[PBEsol] WTa2Al8 [C2/m, no. 12], -3% [001] uniaxial strain: V/N = 15.3 A^3/atom
[PBEsol] Sc3Y4BN8 [P3m1]: V/N = 15.0 A^3/atom
[PBEsol] Ti4MoSi3 [Cmmm, no. 65], under an applied pressure of 2 GPa: V/N = 14.3 A^3/atom
[HSE06] MgAl10O16 [R3m, no. 160], +0.8% [1-100] uniaxial strain: V/N = 9.3 A^3/atom
[HSE12s] NaCuHgSiS4 [I-4, no. 82]: V/N = 21.7 A^3/atom
[MACE-MPA-0 (machine-learned potential)] NbCrMo2C2N2 [P-3m1, no. 164]: V/N = 10.0 A^3/atom
[PET-OMat-S (machine-learned potential)] Cr5Mn [Cmmm, no. 65]: V/N = 11.5 A^3/atom
[SG4] SiSn [P-3m1], -2% uniaxial strain along [11-20]: V/N = 26.4 A^3/atom